## MgN₅O₂P₃Sr (P2₁/c, #14), substitutional C on the N site, 4e site, x = 0.32, y = 0.02, z = 0.7, in the growth limit that most favours the defect
r²SCAN with HSE06 band edges results
E_form (E_F at midgap): 1.75 eV

## TmPtSb (F-43m), Sb vacancy, in the growth that favours it most
r²SCAN with HSE06 band edges results
E_form (E_F at midgap): 3.15 eV

## AgIn₂PSe₂ (I-4m2, #119), substitutional C on the P site, Δμ at the growth limit of lowest defect ΔH_f
r²SCAN+rVV10 with HSE06 band edges results
E_form (E_F at midgap): 2.88 eV

## Hf₂N₂O (P1, #1), O vacancy defect, 1a position (0.56, 0.03, 0.78), optimal growth conditions for forming this defect
r²SCAN with HSE06 band edges results
remark: further charges may be stable
E_form (E_F at midgap): 1.55 eV

## CdAl4Sb4S (R3m), Al on Cd's site, in the growth that favours it most
r²SCAN+rVV10 with HSE06 band edges results
E_form (E_F at midgap): 0.63 eV

## β-ZnP2 (P21/c), N on P's site, site 4e at 0.08 0.74 0.89, in the growth that favours it most
r²SCAN with HSE06 band edges results
E_form (E_F at midgap): 1.33 eV

## GaSc₃Te₆ (Cmc2₁, #36), Ga vacancy defect, Δμ at the growth limit of lowest defect ΔH_f
r²SCAN+rVV10 with HSE06 band edges results
E_form (E_F at midgap): 0.84 eV

## Bi₃O₇Sb (P-1, #2), O self-interstitial, Δμ at the growth limit of lowest defect ΔH_f
r²SCAN with HSE06 band edges results
remark: further charges may be stable
E_form (E_F at midgap): 1.41 eV